amorphous oxide of In and Ga in the atomic ratio 1:2, 48 Ga atoms, defect-free, melt-quenched sample 6 by DFT-r2SCAN (remark: not checked against measurements; a learned potential made the glass) -> initial-state Ga 1s XPS shift (std. dev. over atoms) 0.24 eV, lowest Ga 1s core-electron binding energy (CEBE) shift from the site average in the initial-state picture -0.53 eV, most positive initial-state Ga 1s chemical shift from the average binding energy of these gallium atoms 0.56 eV